First-principles data

The neutral Pt_Sn defect in tetragonal TiPt6Sn (space group P4/mmm) (32-atom simulation cell) was studied in WC, where its density of states N(E) averaged over approximately EF ± 0.4 eV equals 0.592 states/eV per atom.
rhombohedral In3Ga2PSb4 (space group R3m) was studied in r²SCAN, where its density of states N(E) averaged over approximately EF ± 0.4 eV equals 0.078 states/eV per atom.
orthorhombic Sc3Cu2Ga9 (space group Immm) was studied in PBEsol, where its density of states N(E) averaged over approximately EF ± 0.4 eV equals 0.339 states/eV per atom, its arithmetic mean of the Voigt and Reuss shear moduli equals 49.01 GPa, its Young's modulus (Voigt–Reuss–Hill average) equals 125.2 GPa and its ν (Hill average) equals 0.278.
The neutral Bi_Mg defect (site 2 of 2) in rhombohedral Mg2RhBiO6 (space group R3) (40-atom simulation cell) was studied in PBEsol, where its density of states N(E) averaged over approximately EF ± 0.4 eV equals 0.306 states/eV per atom.
Within r²SCAN, monoclinic Sc4InSeS2 (space group P2/m) is found to have a density of states N(E) averaged over approximately EF ± 0.4 eV of 0.464 states/eV per atom.
Within v2-sregTM, a neutral C vacancy (site 2 of 3) in Ge4Si5C3 (space group P3m1) (36-atom cell) is found to have a density of states N(E) averaged over approximately EF ± 0.4 eV of 0.245 states/eV per atom.
Within PBEsol, L10 AuCu (space group P4/mmm) is found to have a density of states N(E) averaged over approximately EF ± 0.4 eV of 0.300 states/eV per atom.
Within HISS, the neutral v_Cu defect (4-fold site) in orthorhombic La3Cu4P4 (space group Immm) (33-atom simulation cell) is found to have a density of states N(E) averaged over approximately EF ± 0.4 eV of 0.274 states/eV per atom.
The Zn_Pt defect in orthorhombic PtAu3 (space group Pmm2) (1/8 substitution) was studied in LDA, where its density of states N(E) averaged over approximately EF ± 0.4 eV equals 0.398 states/eV per atom.
Within PBEsol, the Mn_Nb defect (site 2 of 4) in orthorhombic TiTaNb6 (space group Amm2) (1/24 substitution) is found to have a density of states N(E) averaged over approximately EF ± 0.4 eV of 1.360 states/eV per atom.
The Hg_Al defect in hexagonal Mg6ZnAl (space group P-6m2) (1/6 substitution) was studied in PBEsol, where its density of states N(E) averaged over approximately EF ± 0.4 eV equals 0.367 states/eV per atom.
Within PBEsol, In substituting for Sn (6-fold site) in LaRh6Sn4 (space group P-6m2) (25% In) is found to have a density of states N(E) averaged over approximately EF ± 0.4 eV of 0.558 states/eV per atom.